Computed values

substitutionally Mo-doped MgZnO2 (Pmc21, 12.5% of Mg sites, 2.6×10²¹ cm⁻³) (ordered alloy, periodic array of neutral dopants, at the undoped r2SCAN lattice, site symmetry 1, no spin-orbit coupling) was studied in TASK on r2SCAN geometries (remark: not checked against measurements; the host is distorted throughout the cell; another form is close in energy, and other methods may prefer it), where its average minority-spin Mo d-level energy in the conduction band above the valence-band edge equals 5.46 eV, its E − EV at the bottom of the minority-spin Mo d conduction-band level equals 4.55 eV, its top of the minority-spin-channel Mo d band inside the conduction band, referenced to the VBM equals 7.55 eV, its filling of the minority-spin CB level with Mo d character equals 0.0 % and its Mo projection of the minority-spin Mo d-like band in the CB equals 63 %.
Within LAK on r2SCAN geometries, Zn2SnO4 (P4122) doped with 3.1×10^21 cm^-3 Mo on Zn sites (12.5% substitution) (neutral dopants periodically arranged on sites with 6-fold oxygen coordination, undoped lattice constants from r2SCAN, SOC omitted) (remark: not checked against measurements; the valence band edge is ill-defined) is found to have an average minority-spin Mo d-level energy in the conduction band above the valence-band edge of 4.94 eV, an E − EV at the bottom of the minority-spin Mo d conduction-band level of 4.44 eV, a top of the minority-spin-channel Mo d band inside the conduction band, referenced to the VBM of 5.48 eV, a filling of the minority-spin CB level with Mo d character of 0.0 % and a Mo projection of the minority-spin Mo d-like band in the CB of 71 %.